[DFT (PBEsol)] Mn substituting for Al at the Σ9 (221)[1-10] symmetric tilt grain boundary in CsCl-type NiAl, 4.06 solute atoms per nm² (remark: a lower structure may exist): magnetic moment of the Mn solute = 3.15 μB
[RPBE ΔSCF on r²SCAN+rVV10 geometries] pristine Mo(110), Si atom (bonded to C and 3 Cl) of intact adsorbed SiMeCl3, adsorption density 0.89 nm⁻² (remark: not checked against measurements; at best metastable, as a reacted form is lower): core-level Si 2p3/2 binding-energy shift (relative to Si bonded to C and 3 Cl in gaseous SiMeCl3, after adding the adsorbate-free surface's work function) = -1.70 eV
[harmonic transition-state theory on rev-vdW-DF2] Al(CH3)3I* → Al(CH3)3* + I* on η2-CuAl(001) (Al/Cu-terminated, axis convention b < c < a) (remark: this method missed its lab check on barriers; only an estimate, as no saddle converged): log10 of the forward rate constant in s⁻¹ (200 °C) = 9.6, log10 of the forward rate constant in s⁻¹ (300 °C) = 10.3, log10 of the forward rate constant in s⁻¹ (400 °C) = 10.8, log10 of the backward rate constant in s⁻¹ (300 °C, per site at unit coverages) = 6.7
[rev-vdW-DF2] the reaction Ir(C2H4)* → Ir* + C2H4* on Al/Ir-terminated IrAl(110) precovered with 5.9 AlCl per nm², 1.02 nm² cell (remark: this method missed its lab check on clean surfaces' barriers; an adsorbed state may be short-lived; the layer rearranges into a higher form than its reference, and a lower one may exist; only an estimate, as no saddle converged): reverse activation barrier from the separately adsorbed products = 1.58 eV
[transition-state theory on HSE06-D3(BJ)//r²SCAN+rVV10] (001)-(2×1) surface of Si, clean away from the reaction site, reaction CH3* + H* → CH4(g) (recombinative desorption) at facing atoms of two dimer rows (Ge-CH3 and Ge-H), surface supercell of 2.36 nm² (remark: r2SCAN+rVV10 missed its lab check on barriers; a bare dimer is flat rather than buckled in some state; a state with two lone dangling bonds may have a lower, spin-polarized form): log10 of the rate constant of crossing the barrier in s⁻¹ (400 °C) = -4.3, log10 of the rate constant of crossing the barrier in s⁻¹ (600 °C) = -0.2, log10 of the rate constant of crossing the barrier in s⁻¹ (800 °C) = 2.3, log10 of the rate constant of crossing the barrier in s⁻¹ (1000 °C) = 4.0
[DFT (r2SCAN)] gallium arsenide (GaAs), substitutional fluorine impurity at the arsenic site (FAs), net magnetization 0 μB (q = +2), 1 μB (q = +1) (remark: one charge is never the lowest (negative U); such barriers missed their lab check, and real ones can be far lower): classical capture barrier from the configuration-coordinate curves (electron capture at charge +2) = 0.06 eV, Marcus capture barrier (electron capture at charge +2) = 0.00 eV, classical capture barrier from the configuration-coordinate curves (hole capture at charge +1) = 0.00 eV, Marcus capture barrier (hole capture at charge +1) = 0.00 eV
[harmonic transition-state theory on rev-vdW-DF2] the reaction Ir(hfac)(CO)* → Ir(CO)* + hfac* on Ir(100), hfac: hexafluoroacetylacetonate (remark: this method missed its lab check on barriers; a bond is so stretched that an adsorbate may be little more than its pieces; the barrier may be too low, as DFT didn't follow the whole path): log10 of the forward rate constant in s⁻¹ (200 °C) = 5.4, log10 of the forward rate constant in s⁻¹ (300 °C) = 6.7, log10 of the forward rate constant in s⁻¹ (400 °C) = 7.5
[PBEsol on r²SCAN geometries] initially bare W(110), then modified (added H: 7.1 per nm²), recoil ejection of WH from the surface, kick along the outward normal to the group WH as a whole with ligands that it shared with its neighbours, which has 10 W-W, 2 W-H and 2 H-W bonds to the surface and whose W lies 1.07 Å below the highest atom, 0.85 nm² cell at 0 K (remark: the same calculation in r2SCAN missed its lab check on differences between elements' cohesive energies): frozen-atom removal energy (to take neutral WH far away with every atom frozen) = 11.79 eV
[r²SCAN+rVV10] InF3(01-12) surface, ligand transfer F* + Al(C2H5)3 → C2H5* + AlF(C2H5)2, which hands C2H5 to a top In atom (originally bonded to 6 F), cell area 1.17 nm² (remark: not checked against measurements): adsorption energy before reaction (negative if bound) = -2.32 eV, reaction energy (from the separated reactants to the separated products) = -0.57 eV, reaction energy (from the separated reactants to the adsorbed products, before desorption) = -2.33 eV, desorption energy of the gaseous product = 1.76 eV, reaction energy (from the separated reactants to the separated products, in the surface's lowest form found) = -0.73 eV
[DFT (r2SCAN)] a regular Al atom (as a self-trapping site) near the interface of amorphous Al2O3 on amorphous InGa3Zn2O8, 1.8 Å into the amorphous Al2O3 from interface 1, at a site bonded to 4 O (remark: one site in one model; shallow levels aren't counted): stable charge across the gap of amorphous InGa3Zn2O8 = 0.00 e
[PBEsol on r²SCAN geometries] cubic cobalt disilicide (CoSi2) (Fm-3m, no. 225), substitutional rhenium impurity at the silicon site (ReSi) (remark: not checked against measurements): solution energy (against bulk Re and bulk Si) = 1.03 eV
[hybrid DFT (HSE06)] beta-gallium oxide (C2/m, no. 12), beryllium–zirconium defect pair (BeGa–ZrGa), charge +1, spin 1/2, on the Ga site with 4 O at a mean 1.84 Å and the Ga site with 6 O at a mean 2.00 Å, about C1 symmetry, nucleus: Ga with 6 O at 1.92 to 2.11 Å, 2.11 Å from the atom with the most spin (remark: the isotropic part lacks core polarization): isotropic ⁶⁹Ga hyperfine coupling a = -46.0 MHz, axial ⁶⁹Ga hyperfine coupling b (A∥ = a + 2b) = -0.81 MHz
[PBEsol ΔSCF on r²SCAN+rVV10 geometries] am-HfO2 with a surface OH concentration of 6.7 per nm², surface O atom (bonded to 2 H and Hf; donating an H bond to O; 0.1 Å below the adsorbate-free surface's top heavy atom) beside reacted SiMeCl3 (split into CH3Cl2Si (on O) and Cl (on Hf)), adsorption density 0.84 nm⁻² (remark: its lab check passed, but had no case like this; one small patch, and a learned potential made the glass; other products may be lower): core-level O 1s binding energy (from the vacuum level of the adsorbate-free surface, calibrated to one measured line) = 538.60 eV, core-level O 1s binding-energy shift (relative to the substrate's own line) = 4.09 eV
[HSE06 ΔSCF] amorphous Al2O3 film on amorphous In3GaZn2O8, Ga atom (bonded to 5 O at 1.85 to 2.14 Å; 3.0 Å from the defect's centre; 6.2 Å into the amorphous In3GaZn2O8 from the interface) at an O vacancy (charge +2; 6.8 Å into the amorphous In3GaZn2O8 from the interface) in a stack (remark: atoms' shifts narrowly missed their lab check; one small model of the interface; includes a wider rearrangement of the stack; an unsure alignment): core-level Ga 2p binding-energy shift (relative to the same atom without the defect) = 0.07 eV
[r²SCAN+rVV10] W_3 on clean monoclinic WO3(001), lowest-lying isomer found, unreacted with the support (remark: this method missed its lab check; may include a change of the surface itself; an atom lies within the surface; includes the cost of raising sunken adatoms to the surface; rests on an intact structure that is metastable against reacting with the surface): binding energy per atom against isolated adatoms (positive if bound) = -0.53 eV, energy to detach one atom as an isolated adatom = -0.31 eV
[LAK ΔSCF on r²SCAN geometries] amorphous In-Zn oxide (In:Zn = 5:1), nearest metal to an H on metal at interstitial H (charge -1) (remark: not checked against measurements; a learned potential made the glass; some sites include a lasting rearrangement of the glass; most sites probably have a lower form): scatter (1σ) of the core-level Zn 2p binding-energy shift (over 5 sites where that is Zn) = 0.18 eV
[HSE06 on r²SCAN geometries] amorphous mixed oxide of indium, gallium and zinc in the atomic proportions 1:3:2, O atom (bonded to 1 In, 2 Ga and 1 Zn at 1.85 to 2.42 Å), defect-free quenched configuration #8 (remark: such values missed their lab check; a learned potential made the glass): quadrupole coupling C_Q of ¹⁷O = 3.10 MHz
[r²SCAN ΔSCF on r²SCAN+rVV10 geometries] pristine MgO (100) facet, surface Mg atom (bonded to 5 O, and to Cl of the adsorbate; 0.1 Å above the adsorbate-free surface's top heavy atom; one of 3 alike) beside intact adsorbed SiHCl3, adsorption density 0.71 nm⁻² (remark: its lab check passed, but had no case like this; a bond of the surface opens): core-level Mg 2p3/2 binding-energy shift (relative to the substrate's own line) = 0.76 eV, initial-state part of the Mg 2p3/2 shift (relative to the substrate's own line) = 0.60 eV, final-state (screening) part of the Mg 2p3/2 shift (relative to the substrate's own line) = 0.16 eV
[ωB97M-V/SMD//B3LYP-D4 with 12 explicit outer waters] [Co(C6H6NO6)(H2O)2]⁻(aq), octahedral, quartet, ligand bound by 1 amine N and 3 carboxyl O; ligand, in any protonation state: nitrilotriacetate: total intrinsic atomic orbital charge on the outer waters = -0.30 e
[ωB97M-V/SMD//B3LYP-D4] Si-H bond scission in Si(SiH3)F2-H by HF plus H3O⁺ in aqueous solution (model of silicon), 3 extra explicit H2O, [preassociated etchant] = 1 M, associative mechanism (remark: this method missed its lab check): electronic energy of the reactant complex relative to the separated reactants = -27.0 kJ/mol, electronic energy of the first transition state relative to the separated reactants (Si-F forms and H transfer) = -25.3 kJ/mol, electronic energy of the intermediate relative to the separated reactants (adduct) = -37.3 kJ/mol, electronic energy of the second transition state relative to the separated reactants (Si-H breaks and H transfer) = 12.0 kJ/mol, electronic energy of the product complex relative to the separated reactants = -115.3 kJ/mol
[binary-encounter-Bethe (BEB) theory on Hartree-Fock orbitals with an ωB97M-V threshold] gaseous RhCp(C2Me2), name: (2-butyne)(cyclopentadienyl)rhodium (remark: not checked against measurements): electron-impact ionization rate coefficient (Maxwellian electrons, kT = 2 eV) = 1.3e-15 m³/s
[HSE06 on r²SCAN geometries] amorphous mixed oxide of indium, gallium and zinc in the atomic proportions 2:1:3, O atom (bonded to 3 In and 1 Zn at 2.09 to 2.32 Å), defect-free quenched configuration #6 (remark: such values missed their lab check; a learned potential made the glass): quadrupole coupling C_Q of ¹⁷O = -2.89 MHz
[r²SCAN+rVV10//rev-vdW-DF2] CH3CH2I* → C2H5* + I* step on the (0001) facet of Ru precovered with 1.3 DMPD per nm², 1.59 nm² cell, dmpd: 2,4-dimethylpentadienyl (remark: not checked against measurements): reaction energy (each species adsorbed separately) = -1.74 eV
[r²SCAN-D4/SMD//B3LYP-D4] aqueous reaction in which HO2⁻, keeping its O-O bond, cleaves the Ti-N bond of Ti(OH)3-NHTi(OH)3, modelling the oxidized surface of a nitride of Ti, 3 extra explicit H2O, [etchant] = 1 M, incoming ligand coordinates to the metal first (remark: this method missed its lab check; the change with temperature is unreliable; the metal has fewer neighbors than in many solids, so may react far more easily than its film; the metal may hold too few waters; ωB97M-V's barriers on metals are below measured ones; forms with a further bridge, which can be much lower, were left out): log10 of the Eyring rate per bond in s⁻¹ (80 °C, 1 mol/L of etchant) = 9.9
[rev-vdW-DF2] SiHCl3 on the Si-terminated (10-12) surface of TaSi2 precovered with 17.7 Ta/nm², A = 1.53 nm² (remark: an adsorbed state may be short-lived; it may split as it lands; the layer has a lower arrangement that the search missed): net Bader charge on the adsorbate = -0.23 e, work function change on adsorption = -0.55 eV, highest harmonic wavenumber of the adsorbate = 2185 cm-1
[binary-encounter-Bethe (BEB) theory on G0W0 levels//ωB97X-D3(BJ)] gaseous GeCl2(NMe3), name: dichloro(trimethylamine)germanium (remark: not checked against measurements): total electron-impact ionization cross section at 70 eV = 22.3 Å², total electron-impact ionization cross section at 100 eV = 21.3 Å², total electron-impact ionization cross section at 200 eV = 16.4 Å², total electron-impact ionization cross section at 500 eV = 9.37 Å², total electron-impact ionization cross section at 1000 eV = 5.62 Å²
[hybrid DFT (HSE06)] alpha-Al2O3 (R-3c), F on O's site next to Ga on Al's site, charge 0, spin 1/2, about C1 symmetry (remark: this charge is never the stable one): net spin on all the Al atoms = 0.03 electrons, net spin on all the F atoms = 0.11 electrons, net spin on all the Ga atoms = 0.48 electrons, net spin on all the O atoms = 0.38 electrons
[rev-vdW-DF2] the reaction Si3H8* → SiH3SiHSiH3* + H* on Si-terminated NbSi2(10-12) precovered with 9.1 Cl per nm², 1.53 nm² cell (remark: this method missed its lab check on clean surfaces' barriers; the layer has a lower arrangement that the search missed; the barrier may be too high, as the path starts above the reactants' lowest state; the surface itself rearranges; the layer rearranges into a higher form than its reference, and a lower one may exist; the search may have missed a lower arrangement of the layer; may include a further rebuilding of the surface; it binds differently on the clean surface): energy of the transition state less that on the clean surface, both relative to the gas = 2.96 eV
[RPBE//r²SCAN+rVV10] fluorinated (-111)-oriented slab of monoclinic ZrO2 with 18.0 × 10¹⁴ fluorine atoms per cm², reaction Zr* + 4 F* + 2 HCOOH(g) → Zr vacancy + ZrF2(HCOO)2(g) + 2 HF(g) at a top Zr atom (originally bonded to 6 F; already out on the surface, 6.4 Å from its lattice site), for a reconstructed variant of the surface, lateral cell area 1.33 nm² (remark: r2SCAN+rVV10 missed its lab check on which materials etch; the surface has many rebuilt forms, and lower ones may exist; the surface is metastable, as it has a lower form): overall reaction energy per atom removed = 1.78 eV
[transition-state theory on r²SCAN+rVV10 with PBEsol's prefactor] individual P atom on the (111) surface of Rh (remark: this method missed its lab check on barriers; the slab's magnetism may be an artefact): rate per path of hopping in the easiest direction (25 °C) = 79000 s⁻¹, rate per path of hopping in the easiest direction (100 °C) = 3e+06 s⁻¹, rate per path of hopping in the easiest direction (250 °C) = 1.9e+08 s⁻¹, rate per path of hopping in the easiest direction (400 °C) = 1.9e+09 s⁻¹
[rev-vdW-DF2] adsorbate-free TiC(100), ordered monolayer of the phosphonic acid C4H11O3P (R-PO(OH)2 → RPO3H* + ½ H2, R = butyl) (remark: not checked against measurements; a small difference, which magnifies errors): reaction energy per added molecule (on going from 3.06 to 3.57 per nm², negative if favourable) = -2.3 eV, reaction energy per added molecule (on going from 3.57 to 4.29 per nm², negative if favourable) = -1.9 eV
[ωB97M-V//PBE0-D3(BJ)] the gas-phase reaction WEtCl5 → WCl5 + Et (remark: spin-orbit coupling is treated only roughly): Gibbs energy of reaction at 298 K and 1 bar = 20 kJ/mol, Gibbs energy of reaction at 500 K and 1 bar = -18 kJ/mol